Calculations on Y3CF5 (space group P-62m) (at 4 GPa) with r²SCAN yield a unit-cell edge length a of 6.437 Å, a unit cell dimension c of 3.433 Å, a ρ of 5.037 g/cm3, an average nearest-neighbor distance of 2.271 Å, a minimum first-shell distance around Y of 2.222 Å and a distance from Y to its farthest first-shell neighbor of 2.267 Å. With PBEsol, we obtain for Pb$_{2}$O$_{3}$ (space group Cmcm, No. 63) (under uniaxial strain of +2% in the [100] direction) an electron effective mass of 0.50 m_e.